Compound & Symmetry & System & Theory & Result \\
\hline
AlN$_{4}$Sc$_{2}$Y & C2/m, monoclinic & (010) slab, 8.0-Å-thick slab & PBE & mean distance to the nearest neighbour 2.065 Å; distance between the film's outermost nuclei 6.524 Å; shortest distance between two atoms 1.859 Å \\
BiSc$_{3}$SeTe$_{5}$ & Cm, monoclinic & nanosheet, layer count 2 & PBE+D3(BJ) & mean distance to the nearest neighbour 2.814 Å; height between the outermost atoms 17.56 Å; mean spacing of the layers 9.995 Å \\
gallium selenide & P6$_{3}$/mmc, hexagonal & (10$\bar{1}$0) slab, 6.5-Å-thick slab & PBE & mean distance to the nearest neighbour 2.690 Å; distance between the film's outermost nuclei 5.167 Å; shortest distance between two atoms 2.674 Å \\
η-AuSn4 & Ccce & (001) surface, 6.6 Å film & PBE & mean distance to the nearest neighbour 2.743 Å; distance between the film's outermost nuclei 4.792 Å; shortest distance between two atoms 2.727 Å \\
Ge$_{2}$Si$_{2}$TaTi & F222, orthorhombic & (110) slab, 8.4-Å-thick slab & PBEsol & mean distance to the nearest neighbour 2.542 Å; distance between the film's outermost nuclei 7.668 Å; shortest distance between two atoms 2.499 Å \\
Co & - & (0001) film, about 12 Å thick, with Rh for the outermost Co & PBE & mean distance to the nearest neighbour 2.475 Å; height between the outermost atoms 10.30 Å; distance from a replaced site to the nearest atom of the rest of the film 2.578 Å \\
PdRuSi$_{4}$ & R$\bar{3}$m, rhombohedral & (11$\bar{2}$0) slab, 6.1-Å-thick slab & PBE & mean distance to the nearest neighbour 2.419 Å; distance between the film's outermost nuclei 4.122 Å; shortest distance between two atoms 2.376 Å \\
Mg3SSe2 & P3m1 & (11-20) surface, 4.1 Å film & r2SCAN & mean distance to the nearest neighbour 2.418 Å; distance between the film's outermost nuclei 2.692 Å; shortest distance between two atoms 2.330 Å \\
Cu3Au-type NaPb$_{3}$ & - & (111) slab, 8.4-Å-thick slab & PBEsol & mean distance to the nearest neighbour 3.368 Å; distance between the film's outermost nuclei 5.952 Å; shortest distance between two atoms 3.350 Å \\
alpha-bismuth(III) selenide & - & nanosheet, layer count 3 & r²SCAN+D3(BJ) & mean distance to the nearest neighbour 2.896 Å; height between the outermost atoms 26.58 Å; mean spacing of the layers 9.795 Å \\
Al$_{2}$O$_{5}$Si & Cmcm, orthorhombic & (001) slab, 9.1-Å-thick slab & PBEsol & mean distance to the nearest neighbour 1.727 Å; distance between the film's outermost nuclei 7.381 Å; shortest distance between two atoms 1.599 Å \\
PtNi2 & P-3m1 & (10-11) surface, 10.7 Å film & PBEsol & mean distance to the nearest neighbour 2.428 Å; distance between the film's outermost nuclei 9.219 Å; shortest distance between two atoms 2.342 Å \\
Ru4Co3 & R-3m & (11-20) surface, 6.5 Å film & PBEsol & mean distance to the nearest neighbour 2.449 Å; distance between the film's outermost nuclei 5.054 Å; shortest distance between two atoms 2.370 Å \\
PbSn$_{4}$ & I$\bar{4}$m2, tetragonal & (100) slab, 4.7-Å-thick slab & PBEsol & mean distance to the nearest neighbour 2.972 Å; distance between the film's outermost nuclei 3.805 Å; shortest distance between two atoms 2.917 Å \\
cubic strontium fluoride & - & (110) slab, 10.2-Å-thick slab & PBEsol & mean distance to the nearest neighbour 2.435 Å; distance between the film's outermost nuclei 8.095 Å; shortest distance between two atoms 2.385 Å \\
zincblende magnesium selenide & - & (110) slab, 12.6-Å-thick slab & PBEsol & mean distance to the nearest neighbour 2.533 Å; distance between the film's outermost nuclei 10.81 Å; shortest distance between two atoms 2.498 Å \\